Simulation summary

Ag2SbO4 (P4_122) / DFT-r2SCAN / 2p-projected electron count per O site in the occupied bands: 5.0 / band center ε_2p − E_VBM of occupied O states: -3.67 eV